Simulation summary

ordered Sn0.25Si0.75O2 in Immm, orthorhombic was studied in PBEsol, where its transverse speed of sound in a polycrystal equals 5.384 km/s and its elastic Debye temperature equals 858.5 K.